First-principles data

## RbAgHfTe<sub>3</sub> in P2<sub>1</sub>/m, (010) face, 4.2 Å film
PET-MAD-S 1.6 (machine-learned potential) results
γ<sub>surf</sub>: 0.24 J/m2

## ordered Hf<sub>0.5</sub>Ti<sub>0.5</sub>O<sub>2</sub> in Pc, (010) face, 9.9 Å film
r2SCAN results
remark: doubtful: it includes the strain energy of another functional's geometry
γ<sub>surf</sub>: 1.62 J/m2

## rutile VO2 in P42/mnm, (100) surface, 6.9 Å film
PET-OMat-S (machine-learned potential) results
γ<sub>surf</sub>: 1.04 J/m2

## ordered CdSe<sub>0.2</sub>Te<sub>0.8</sub> in R3m, (010) face, 6.8 Å film
SevenNet-l3i5 (machine-learned potential) results
γ<sub>surf</sub>: 0.21 J/m2

## Bi<sub>2</sub>O<sub>2</sub>Se (bismuth oxyselenide) in I4/mmm, (101) face, 11.1 Å film
r2SCAN+D4 results
remark: doubtful: it includes the strain energy of another functional's geometry
γ<sub>surf</sub>: 0.63 J/m2

## FeNiB<sub>2</sub> in Amm2, (110) face, 5.2 Å film
CHGNet 0.3.0 (machine-learned potential) results
γ<sub>surf</sub>: 1.17 J/m2

## CaHfO<sub>2</sub>F<sub>2</sub> in R3m, (11-20) face, 5.5 Å film
SevenNet-l3i5 (machine-learned potential) results
γ<sub>surf</sub>: 0.62 J/m2

## monoclinic LiYO<sub>2</sub>, (010) face, 9.1 Å film
PBEsol results
γ<sub>surf</sub>: 1.39 J/m2